crystal	symmetry	system	method	binding energy of chains in HSE06+MBD-FI [meV/Å]
NbI2Br2	#71	scheme: MBD-FI, parts: chains	HSE06+MBD-FI (on r2SCAN+D3's structures)	136